First-principles data

With DFT-LDA, we obtain for Zn₄CdIn₃Ga₄ (space group No. 107) (remark: doubtful: it includes the strain energy of another functional's geometry) a ΔH_mix relative to ZnInGa (P4/nmm) and ZnCdGa (P4/nmm) of 2.910 meV per atom.